Computed values

1. an O vacancy with added N near the interface of amorphous HfO2 on amorphous In2O3, 0.0 Å into the amorphous HfO2 from interface 1: HISS (remark: one site in one model; includes a wider rearrangement of the stack; the same calculation in HSE06 missed its lab check) transition level above valence band of amorphous In2O3 (+4/+3) 1.97 eV, transition level above valence band of amorphous In2O3 (+3/-1) 2.35 eV